Simulation summary

Task: estimate the ωB97X-D3(BJ) result for the product complex of the gas-phase ligand exchange Co(tmeda)Cl2 + SiH(CH3)3 → CoH(tmeda)Cl + SiCl(CH3)3 (quartet; tmeda: tetramethylethylenediamine).
Answer: length of the Co–Cl bond that is cleaved in the reaction 4.75 Å, Mayer bond order of the reaction's scissile Co–Cl bond 0.00, length of the Si–H bond that is cleaved in the reaction 3.75 Å, Mayer bond order of the reaction's scissile Si–H bond 0.00, Co–H distance (bond formed in the reaction) 1.61 Å and Mayer bond index of the Co-H bond that the reaction creates 0.90

Q: What does ωB97X-D3(BJ) give for the gas-phase ligand exchange Co(tmeda)Cl2 + AlI3 → Co(tmeda)ClI + AlClI2 (tmeda: tetramethylethylenediamine)?
A: The bond length r(Co–Cl) (reactant 1, reacting bond) is 2.21 Å, the Mayer bond order of the reacting Co-Cl bond in the first reactant is 0.85, the first reactant's Hirshfeld charge on cobalt is 0.26 e, the separation between the Al and I atoms of the second reactant's reacting bond is 2.43 Å, the Mayer's bond order for the reacting aluminum-iodine bond in the second-listed reactant is 1.29 and the Hirshfeld charge on Al in the second reactant is 0.35 e.